DFT results

Cr3O5 in C2/c by DFT-r2SCAN -> net spin moment 0.00 Bohr magnetons per atom
ScNbGe in Pnma by DFT-r2SCAN (remark: the magnetic order is undecided) -> net spin moment 0.19 Bohr magnetons per atom
La1 Li1 O4 Ti1 in I-4, #82 by DFT-r2SCAN -> net spin moment 0.00 Bohr magnetons per atom
Ba1 H1 Mg1 P1 in P4/nmm, #129 by DFT-r2SCAN -> net spin moment 0.00 Bohr magnetons per atom